Compound; Symmetry; Method; Result
CsCo4Te4; No. 12; r2SCAN meta-GGA; "crystal density 6.04 g/cm³; cohesive energy 3.39 eV/atom; Fermi-level density of states 0.09 per eV per atom"
Gd2CuTiO6; P21/m; r2SCAN+U; calculated direct gap Eg^dir 2.18 eV